DFT results

Mg₂Cd₂CaZnO₆ (Cm) was studied in PBEsol+D3(BJ) (remark: doubtful: it includes the strain energy of another functional's geometry), where its mixing energy relative to MgCdZnO₃ and MgCdCaO₃ in the Cm structure equals 24.13 meV per atom. Within PET-OMat-S (machine-learned potential), ordered In₀.₈Ga₀.₂P₀.₄As₀.₆ (R3m) is found to have a Voigt–Reuss–Hill shear modulus of 28.54 GPa, an isotropic Young's modulus in the Voigt–Reuss–Hill (VRH) scheme of 72.65 GPa, a single-crystal elastic constant C11 of 94.69 GPa, a single-crystal elastic constant C12 of 34.59 GPa, a single-crystal elastic constant C13 of 28.16 GPa and a single-crystal elastic constant C33 of 108.2 GPa. Within DFT-PBE, MnFeGe₄ (I422) is found to have an a of 5.932 Å, a lattice parameter c of 4.964 Å, a calculated density of 7.629 g cm⁻³, an average nearest-neighbor distance of 2.535 Å and a minimum distance between any two atoms of 2.482 Å. A 2D slab of ordered W₀.₅Mo₀.₅SSe (Pm) (N = 2 layers) was studied in PBE0@PBE (remark: doubtful), where its ionization potential (IP) equals 5.07 eV. Within DFT-PBE, Ga2AlSb3 (Imm2) is found to have an a of 4.412 Å, a lattice parameter b of 13.20 Å, a lattice parameter c of 6.199 Å, a calculated density of 4.892 g cm⁻³, an average nearest-neighbor distance of 2.690 Å and a minimum distance between any two atoms of 2.688 Å. In3GaAl2N6 (P1) was studied in HSEsol, where its calculated largest gap near E_F equals 2.029 eV and its calculated ε(lowest unoccupied) − ε(highest occupied) equals 2.029 eV. Within DFT-PBE, a neutral Ga vacancy (next to 1 As and 3 Sb) in Ga4PAs2Sb (P3m1) (32-atom cell) (remark: doubtful) is found to have a N(E) within ~0.4 eV of E_F of 0.188 states/eV per atom. Within DFT-PBE, a film with its surfaces parallel to the (010) planes of TiSi (approximately 10 Å thick, with Hf on the outermost Ti sites) is found to have a work function Φ of 3.43 eV. Within rVV10, PdPtSe₄O₁₀ (P-1) is found to have a formation energy per atom of -0.71 eV/atom. Within DFT-PBE, the (100) surface of Sc₃AlIn₂N₆ (C2/m) (t_film = 4.7 Å) (remark: doubtful: it includes the strain energy of another functional's geometry) is found to have a γ_surf of 1.87 J/m^2. Within optB88-vdW, a neutral molybdenum vacancy (V_{Mo}) in ordered W₀.₅Mo₀.₅Se₁.₅Te₀.₅ (Imm2) (pure-element reservoirs, 24-atom supercell) (remark: doubtful: it includes the strain energy of another functional's geometry) is found to have an energy of formation of 4.37 eV. A neutral platinum-on-palladium antisite defect (Pt_{Pd}) in L12 Pd₃Pt (Pm-3m) (supercell of 32 atoms, under palladium-rich conditions) was studied in vdW-DF-cx (remark: doubtful: it includes the strain energy of another functional's geometry), where its energy of formation equals 0.04 eV.